Simulation summary

formula	case	method	remark	e²Qq/h of ¹¹⁵In [MHz]	N↑ − N↓ in the atom's Voronoi cell [electrons]
baddeleyite-type HfO2	indium–sulfur defect pair (InHf–SO), charge 0, spin 1/2, on the O site with 3 Hf at a mean 2.08 Å, about C1 symmetry, nucleus: In with 5 O at 2.07 to 2.38 Å and 1 S at 2.36 Å, part of the defect, 2.36 Å from the atom with the most spin	r2SCAN on HSE06 geometries	this charge is never the stable one	-250	0.010